Computed values

Within harmonic transition-state theory on optB88-vdW//rev-vdW-DF2, AlH(CH3)2* decomposition to Al(CH3)2* + H* over Al/Rh-terminated RhAl(110) with 15.8 atoms/nm² of predeposited rhodium (1.01 nm² cell) (remark: the same calculation in rev-vdW-DF2 missed its lab check on clean surfaces' barriers; a bond is so stretched that an adsorbate may be little more than its pieces; a pose with a barely broken bond is lower; an adsorbed state may be short-lived; it may split as it lands) is found to have a log10 of the forward rate constant in s⁻¹ (200 °C) of 11.6, a log10 of the forward rate constant in s⁻¹ (300 °C) of 11.9 and a log10 of the forward rate constant in s⁻¹ (400 °C) of 12.1. HCOOH* → CHOH* + O* on Cp-precovered Ir(111) (1.9 Cp/nm²) (1.61 nm² cell) was studied in harmonic transition-state theory on rev-vdW-DF2 (remark: this method missed its lab check on clean surfaces' barriers; the layer has a lower arrangement that the search missed), where its log10 of the forward rate constant in s⁻¹ (200 °C) equals 3.8, its log10 of the forward rate constant in s⁻¹ (300 °C) equals 5.2, its log10 of the forward rate constant in s⁻¹ (400 °C) equals 6.2 and its log10 of the backward rate constant in s⁻¹ (300 °C, per site at unit coverages) equals 6.9. the reaction Ti(N(CH3)2)2Cl2* → Ti(CH3NCH2)(N(CH3)2)Cl2* + H* on Si/Ti-terminated C54-TiSi2(131) (axes a < b < c) was studied in harmonic transition-state theory on rev-vdW-DF2 (remark: this method missed its lab check on barriers; the barrier may be too low, as DFT didn't follow the whole path; it probably has a faster way to split), where its log10 of the forward rate constant in s⁻¹ (200 °C) equals 5.2, its log10 of the forward rate constant in s⁻¹ (300 °C) equals 6.7, its log10 of the forward rate constant in s⁻¹ (400 °C) equals 7.8, its log10 of the backward rate constant in s⁻¹ (300 °C, per site at unit coverages) equals 4.6 and its log10 of the reaction probability per collision from the gas (300 °C) equals 0.0. the reaction RhCl3* → RhCl2* + Cl* on Rh(111) precovered with 9.9 O per nm² (1.01 nm² cell) was studied in harmonic transition-state theory on r²SCAN+rVV10//rev-vdW-DF2 (remark: the same calculation in rev-vdW-DF2 missed its lab check on clean surfaces' barriers; the layer rearranges into a higher form than its reference, and a lower one may exist; the search may have missed a lower arrangement of the layer; the slab's lower magnetic state isn't used), where its log10 of the forward rate constant in s⁻¹ (200 °C) equals 6.2, its log10 of the forward rate constant in s⁻¹ (300 °C) equals 7.4, its log10 of the forward rate constant in s⁻¹ (400 °C) equals 8.3, its log10 of the backward rate constant in s⁻¹ (300 °C, per site at unit coverages) equals 9.4 and its log10 of the reaction probability per collision from the gas (300 °C, if the layer doesn't block it) equals 0.0. Within harmonic transition-state theory on rev-vdW-DF2, HCOOH* → HCOO* + H* on Mo(110) already carrying 4.5 × 10¹⁴ N(CH3)2/cm² (1.12 nm² cell) (remark: this method missed its lab check on clean surfaces' barriers; the layer rearranges into a higher form than its reference, and a lower one may exist; the barrier may be too high, as the path starts above the reactants' lowest state) is found to have a log10 of the forward rate constant in s⁻¹ (200 °C) of 10.2, a log10 of the forward rate constant in s⁻¹ (300 °C) of 10.8 and a log10 of the forward rate constant in s⁻¹ (400 °C) of 11.2. Within harmonic transition-state theory on r²SCAN+rVV10//rev-vdW-DF2, the elementary step Al(C2H5)3* → Al(C2H5)2* + C2H5* on Al3Sc(111) (Al/Sc termination) precovered with 2.5 Cp per nm² (2.03 nm² cell) (remark: the same calculation in rev-vdW-DF2 missed its lab check on clean surfaces' barriers; the surface itself rearranges; may be too fast, as any rise to the separated fragments isn't counted) is found to have a log10 of the forward rate constant in s⁻¹ (200 °C) of 8.8, a log10 of the forward rate constant in s⁻¹ (300 °C) of 9.4 and a log10 of the forward rate constant in s⁻¹ (400 °C) of 9.9. Within harmonic transition-state theory on RPBE//rev-vdW-DF2, the dissociation of adsorbed BHF2 into adsorbed BF2 and H on Pt(111) (remark: no saddle was found on the path) is found to have a log10 of the forward rate constant in s⁻¹ (200 °C) of 12.8, a log10 of the forward rate constant in s⁻¹ (300 °C) of 12.9, a log10 of the forward rate constant in s⁻¹ (400 °C) of 13.0, a log10 of the backward rate constant in s⁻¹ (300 °C, per site at unit coverages) of 6.4 and a log10 of the reaction probability per collision from the gas (300 °C) of -2.2. Within harmonic transition-state theory on optB88-vdW//rev-vdW-DF2, the reaction Ni(CH2CHCH2)(Cp)* → Ni(CH2CHCH)(Cp)* + H* on Al-terminated Ni2Al3(10-11) (remark: the same calculation in rev-vdW-DF2 missed its lab check on barriers; the barrier may be too low, as DFT didn't follow the whole path) is found to have a log10 of the forward rate constant in s⁻¹ (200 °C) of 7.8, a log10 of the forward rate constant in s⁻¹ (300 °C) of 8.7, a log10 of the forward rate constant in s⁻¹ (400 °C) of 9.4, a log10 of the backward rate constant in s⁻¹ (300 °C, per site at unit coverages) of -13.7 and a log10 of the reaction probability per collision from the gas (300 °C) of 0.0. Within harmonic transition-state theory on optB88-vdW//rev-vdW-DF2, the reaction Co(EtCp)2* → Co(cyclo[C(CHCH3)CHCHCHCH])(EtCp)* + H* on Si-terminated CoSi2(111) precovered with 2.7 N(CH3)2 per nm² (1.49 nm² cell) (remark: the same calculation in rev-vdW-DF2 missed its lab check on clean surfaces' barriers; may be too fast, as any rise to the separated fragments isn't counted) is found to have a log10 of the forward rate constant in s⁻¹ (200 °C) of 0.8, a log10 of the forward rate constant in s⁻¹ (300 °C) of 3.0, a log10 of the forward rate constant in s⁻¹ (400 °C) of 4.5 and a log10 of the reaction probability per collision from the gas (300 °C, if the layer doesn't block it) of -2.2. the loss of one H atom from adsorbed Ru(OH) to the Al/Ru-terminated RuAl(110) surface, leaving RuO* and H* was studied in harmonic transition-state theory on RPBE//rev-vdW-DF2, where its log10 of the forward rate constant in s⁻¹ (200 °C) equals 0.6, its log10 of the forward rate constant in s⁻¹ (300 °C) equals 2.5, its log10 of the forward rate constant in s⁻¹ (400 °C) equals 3.9 and its log10 of the backward rate constant in s⁻¹ (300 °C, per site at unit coverages) equals 2.4. the reaction CH3CH2I* → CH3CHI* + H* on Ru(0001) precovered with 2.5 acac per nm² (1.59 nm² cell, acac: acetylacetonate) was studied in harmonic transition-state theory on rev-vdW-DF2 (remark: this method missed its lab check on clean surfaces' barriers; the barrier may be too high, as the path starts above the reactants' lowest state), where its log10 of the forward rate constant in s⁻¹ (200 °C) equals -7.2, its log10 of the forward rate constant in s⁻¹ (300 °C) equals -3.8, its log10 of the forward rate constant in s⁻¹ (400 °C) equals -1.4, its log10 of the backward rate constant in s⁻¹ (300 °C, per site at unit coverages) equals 4.7 and its log10 of the reaction probability per collision from the gas (300 °C, if the layer doesn't block it) equals -6.5. Within harmonic transition-state theory on rev-vdW-DF2, the reaction SiH2* → SiH* + H* on Si-terminated tetragonal MoSi2(112) (remark: this method missed its lab check on barriers) is found to have a log10 of the forward rate constant in s⁻¹ (200 °C) of 6.9, a log10 of the forward rate constant in s⁻¹ (300 °C) of 7.9 and a log10 of the forward rate constant in s⁻¹ (400 °C) of 8.6. Within harmonic transition-state theory on r²SCAN+rVV10//rev-vdW-DF2, the reaction Zr(cyclo[C(CH3)CHCCHCH])* → Zr* + cyclo[C(CH3)CHCCHCH]* on Al-terminated D023-ZrAl3(110) (remark: the same calculation in rev-vdW-DF2 missed its lab check on barriers) is found to have a log10 of the forward rate constant in s⁻¹ (200 °C) of -12.1, a log10 of the forward rate constant in s⁻¹ (300 °C) of -7.7, a log10 of the forward rate constant in s⁻¹ (400 °C) of -4.5 and a log10 of the backward rate constant in s⁻¹ (300 °C, per site at unit coverages) of 6.6. the Ni(CH2CHCH2)2* + H* → Ni(CH2CHCH2)* + CH3CHCH2* step on Si-terminated NiSi2(111) bearing a H precoverage of 7.8 atoms per nm² (1.15 nm² cell) was studied in harmonic transition-state theory on rev-vdW-DF2 (remark: this method missed its lab check on clean surfaces' barriers; the layer rearranges into a higher form than its reference, and a lower one may exist; the barrier may be too low, as DFT didn't follow the whole path; DFT didn't follow the whole path; may be too fast, as any rise to the separated fragments isn't counted), where its log10 of the forward rate constant in s⁻¹ (200 °C, per site at unit coverages) equals 9.3, its log10 of the forward rate constant in s⁻¹ (300 °C, per site at unit coverages) equals 10.2 and its log10 of the forward rate constant in s⁻¹ (400 °C, per site at unit coverages) equals 10.8. the reaction HfH(cyclo[CCHCHCHCH])Cp(NH)Cl* → HfH(cyclo[CCHCHCHCH])CpCl* + NH* on Hf/N-terminated HfN(100) was studied in harmonic transition-state theory on r²SCAN+rVV10//rev-vdW-DF2 (remark: the same calculation in rev-vdW-DF2 missed its lab check on barriers; the barrier may be too low, as DFT didn't follow the whole path), where its log10 of the forward rate constant in s⁻¹ (200 °C) equals -10.3, its log10 of the forward rate constant in s⁻¹ (300 °C) equals -6.3, its log10 of the forward rate constant in s⁻¹ (400 °C) equals -3.4 and its log10 of the backward rate constant in s⁻¹ (300 °C, per site at unit coverages) equals 5.5. dissociation of adsorbed Si3H8 into SiH3SiHSiH3* and H* on the Ni/Si-terminated (111) surface of NiSi at a Cp precoverage of 1.9 nm⁻² (1.54 nm² cell) was studied in harmonic transition-state theory on rev-vdW-DF2 (remark: this method missed its lab check on clean surfaces' barriers; the saddle has no imaginary mode on a rigid slab; getting through the layer probably has a higher barrier), where its log10 of the forward rate constant in s⁻¹ (200 °C) equals 11.7, its log10 of the forward rate constant in s⁻¹ (300 °C) equals 11.6, its log10 of the forward rate constant in s⁻¹ (400 °C) equals 11.6, its log10 of the backward rate constant in s⁻¹ (300 °C, per site at unit coverages) equals 0.1 and its log10 of the reaction probability per collision from the gas (300 °C, if the layer doesn't block it) equals -0.4. PH2_ads → PH_ads + H_ads on silicon-terminated Mo5Si3(110) was studied in harmonic transition-state theory on optB88-vdW//rev-vdW-DF2 (remark: the same calculation in rev-vdW-DF2 missed its lab check on barriers; the barrier may be too low, as DFT didn't follow the whole path), where its log10 of the forward rate constant in s⁻¹ (200 °C) equals 3.5, its log10 of the forward rate constant in s⁻¹ (300 °C) equals 5.2, its log10 of the forward rate constant in s⁻¹ (400 °C) equals 6.5 and its log10 of the backward rate constant in s⁻¹ (300 °C, per site at unit coverages) equals 6.0. Within harmonic transition-state theory on r²SCAN+rVV10//rev-vdW-DF2, the SiH2Cl2* → SiH2Cl* + Cl* elementary reaction on Si-terminated PtSi ((011) facet, axes b < a < c) with an Pt precoverage of 17.7 per nm² (1.58 nm² cell) (remark: the same calculation in rev-vdW-DF2 missed its lab check on clean surfaces' barriers; an adsorbed state may be short-lived; it may split as it lands; the path may rise further; only an estimate, as no saddle converged; further bonds break past the saddle) is found to have a log10 of the forward rate constant in s⁻¹ (200 °C) of 10.8, a log10 of the forward rate constant in s⁻¹ (300 °C) of 11.1 and a log10 of the forward rate constant in s⁻¹ (400 °C) of 11.3. Within harmonic transition-state theory on r²SCAN+rVV10//rev-vdW-DF2, the dissociation of adsorbed Si3H8 into adsorbed SiH3SiHSiH3 and H on the Br-covered, Si-terminated TaSi2(10-12) surface (7.9 Br nm⁻²) (1.53 nm² cell) (remark: the same calculation in rev-vdW-DF2 missed its lab check on clean surfaces' barriers; the surface itself rearranges; an adsorbed state may be short-lived; it may split as it lands; the layer has a lower arrangement that the search missed; the layer rearranges into a higher form than its reference, and a lower one may exist; may include a further rebuilding of the surface; only an estimate, as no saddle converged) is found to have a log10 of the forward rate constant in s⁻¹ (200 °C) of -7.0, a log10 of the forward rate constant in s⁻¹ (300 °C) of -3.8 and a log10 of the forward rate constant in s⁻¹ (400 °C) of -1.5. the loss of one Cl atom from adsorbed SiClI to the Si/Ti-terminated Ti5Si3(0001) surface, leaving SiI* and Cl* was studied in harmonic transition-state theory on RPBE//rev-vdW-DF2 (remark: the program warned about an electronic state; no saddle, and the path may rise further), where its log10 of the forward rate constant in s⁻¹ (200 °C) equals 10.3, its log10 of the forward rate constant in s⁻¹ (300 °C) equals 10.8, its log10 of the forward rate constant in s⁻¹ (400 °C) equals 11.1 and its log10 of the backward rate constant in s⁻¹ (300 °C, per site at unit coverages) equals 3.9. CH3CH(CH3)NH* dissociating to CH3CH(CH3)N* + H* on Al/Cu-terminated θ-CuAl2(101) was studied in harmonic transition-state theory on optB88-vdW//rev-vdW-DF2 (remark: the same calculation in rev-vdW-DF2 missed its lab check on barriers), where its log10 of the forward rate constant in s⁻¹ (200 °C) equals 0.4, its log10 of the forward rate constant in s⁻¹ (300 °C) equals 2.7, its log10 of the forward rate constant in s⁻¹ (400 °C) equals 4.2 and its log10 of the backward rate constant in s⁻¹ (300 °C, per site at unit coverages) equals 0.9. the reaction Rh(CH2CHCH2)(CO)2* → Rh(CH2CHCH2)(CO)* + CO* on Si-terminated MnP-type RhSi(011) (axes b < a < c) precovered with 20.2 Rh per nm² (1.58 nm² cell) was studied in harmonic transition-state theory on rev-vdW-DF2 (remark: this method missed its lab check on clean surfaces' barriers; an adsorbed state may be short-lived; it may split as it lands; the surface itself rearranges; may be too fast, as any rise to the separated fragments isn't counted), where its log10 of the forward rate constant in s⁻¹ (200 °C) equals 11.9, its log10 of the forward rate constant in s⁻¹ (300 °C) equals 12.2 and its log10 of the forward rate constant in s⁻¹ (400 °C) equals 12.5. the reaction TaH3(NH3)Cp2* → TaH2(NH3)Cp2* + H* on N-terminated ε-TaN(10-11) was studied in harmonic transition-state theory on RPBE//rev-vdW-DF2 (remark: an adsorbate's ring lies on the surface, and has nearly left its metal; a lower path, on which other bonds change too, may exist), where its log10 of the forward rate constant in s⁻¹ (200 °C) equals 9.6, its log10 of the forward rate constant in s⁻¹ (300 °C) equals 10.3, its log10 of the forward rate constant in s⁻¹ (400 °C) equals 10.7 and its log10 of the backward rate constant in s⁻¹ (300 °C, per site at unit coverages) equals -2.8. Within harmonic transition-state theory on rev-vdW-DF2, the reaction NiCp2* + O* → Ni(Cp)* + cyclo[CH(O)CHCHCHCH]* on Ni(111) (remark: this method missed its lab check on barriers; the program warned about an electronic state; the path may rise further; a lower path, on which other bonds change too, may exist; only an estimate, as no saddle converged) is found to have a log10 of the forward rate constant in s⁻¹ (200 °C, per site at unit coverages) of 9.1, a log10 of the forward rate constant in s⁻¹ (300 °C, per site at unit coverages) of 9.6, a log10 of the forward rate constant in s⁻¹ (400 °C, per site at unit coverages) of 10.0 and a log10 of the backward rate constant in s⁻¹ (300 °C, per site at unit coverages) of 4.7.